DFT results

DFT-HSE06 predicts that the (100) surface plane of Al2Cu4Ag [I4/mmm, #139] (7.5 Å film) has a work function of 3.98 eV. DFT-r2SCAN predicts that a nanosheet of Sn2TaS6 [C2/m, #12] (1 layer) has a work function of 5.54 eV. r2SCAN+rVV10 gives the (0001) surface of ScZr3In3 [P63/m] (9.8 Å film) a work function of 4.08 eV. r2SCAN+D3(BJ) gives a nanosheet of MoTaS4 [Pmma, #51] (2 layers) a work function of 6.14 eV. DFT-PBEsol gives the (11-20) surface of PdS [P63/mmc] (10.8 Å film) a work function of 5.19 eV. DFT-PBEsol gives the (100) surface of MoIr8 [I4/mmm] (12.2 Å film) a work function of 4.93 eV. DFT-r2SCAN gives the (111) surface plane of L12 Ir3Ti [Pm-3m, #221] (4.4 Å film) a work function of 4.79 eV. DFT-PBEsol gives a (100) surface slab of Zn2Pd2Zr (about 11 Å thick (on the ordered crystal's own axes)) a work function of 4.58 eV. DFT (LDA) gives the (10-11) surface plane of D019 Ir3W (6.4 Å film) a work function of 4.94 eV. r2SCAN+D3(BJ)-ATM predicts that the (100) surface of Sr2TaO4 [I4/mmm] (10.0 Å film) has a work function of 2.79 eV. DFT-r2SCAN gives a (110) surface slab of Ir8V (about 11 Å thick ({100} on the underlying cubic axes)) a work function of 5.32 eV. DFT-r2SCAN gives the (110) surface plane of Sn6GaBa2 [Fm-3m, #225] (7.2 Å film) a work function of 3.36 eV. DFT-HSE06 gives the (100) surface plane of In3Sr2 [Fdd2, #43] (11.3 Å film) a work function of 3.06 eV. DFT-r2SCAN predicts that the (100) surface plane of Cu2Pt2Y [I4/mmm, #139] (7.5 Å film) has a work function of 3.96 eV. DFT-r2SCAN gives the (110) surface plane of ZrY2As3 [I4/mmm, #139] (11.2 Å film) a work function of 3.50 eV. rev-vdW-DF2 gives a (11-20) surface slab of titanium monoselenide (TiSe) (about 8 Å thick) a work function of 3.98 eV. DFT-PBEsol predicts that the (001) surface plane of Mo3W2Nb2 [C2/m, #12] (21.1 Å film) has a work function of 3.90 eV. DFT-HSE06 gives a (100) surface slab of Pd2PtCo3 (about 11 Å thick (on the ordered crystal's own axes), with Ir for the outermost Pd) a work function of 4.86 eV. optB88-vdW predicts that the (10-10) surface plane of Ga3PdRh2Sc3 [P-62m, #189] (6.2 Å film) has a work function of 3.82 eV. r2SCAN+SOC predicts that the (001) surface plane of Nb2Ta [I4/mmm, #139] (4.9 Å film) has a work function of 3.58 eV. DFT-HSE06 gives the (001) surface plane of VTaB3 [Cmcm, #63] (7.6 Å film) a work function of 4.52 eV. HISS predicts that the (110) surface plane of Ag5La4Ca [P4/mmm, #123] (5.2 Å film) has a work function of 2.78 eV. SOGGA gives the (100) surface plane of GaIn2Mg5 [I4/mmm, #139] (11.1 Å film) a work function of 3.83 eV. DFT-PBEsol predicts that a (001) surface slab of Pt2Fe3 (about 9 Å thick ({100} on the underlying cubic axes), with Co for the outermost Fe) has a work function of 4.85 eV.